First-principles data

When SbS2F6 (C2) is calculated with r2SCAN+rVV10, the volume is 16 Å³ per atom.

We ran r2SCAN+rVV10 on Mo2S5 (R-3m) and found that its volume is 19 Å³ per atom.

When Cu2Mo2Te5 (P-3m1) is calculated with r2SCAN+rVV10, the volume is 24 Å³ per atom.

We ran r²SCAN on LiSi3BO8 (P-4) and found that its density is 2.63 g/cm³, its energy above competing phases is 67 meV/atom and its cohesive energy is 6.21 eV/atom.

When Ti3Cr3SnGeSi (P-6) is calculated with r²SCAN, the shear modulus is 80 GPa and the Young's modulus is 195 GPa.

When the (0001) surface of Co7H (R-3m) (another cut) is calculated with r²SCAN, the surface energy is 1.3 J/m².

When Nb5Fe4Pd (C2/m) is calculated with r²SCAN, the largest atomic moment is 2.57 μB, the magnetisation is 0.00 T, the size of the spin polarisation at Fermi level is 0.00 % and the lead of parallel spins over the best other order is -22 meV per magnetic atom.

When V12Cu3Ga5N4(3-1-21) (R3) is calculated with r²SCAN, the surface energy is 2.6 J/m².